DFT-PBEsol run on Cl1 K1 O1 Rb2 (space group Cmcm), neutral Va_Rb, 30-atom cell finished: calculated largest energy gap near the Fermi level = 1.488 eV, calculated occupied-unoccupied gap = 0.000 eV
DFT-PBEsol run on In3Ga3Al2P8 (space group Pmm2), neutral Al vacancy (site 1 of 2), 64-atom cell finished: calculated largest energy gap near the Fermi level = 1.091 eV, calculated occupied-unoccupied gap = 0.000 eV
DFT-HSE06 run on Bi2 I1 In1 S4 (space group C2/m), Cl_S (next to 1 Bi and 2 In), 1 in 24 finished: calculated largest energy gap near the Fermi level = 1.899 eV, calculated occupied-unoccupied gap = 0.000 eV
vdW-DF3-opt2 run on Bi2 Ge2 Te5 (space group P1), As_Te (site 10 of 10), 1 in 20 finished: calculated largest energy gap near the Fermi level = 0.303 eV, calculated occupied-unoccupied gap = 0.000 eV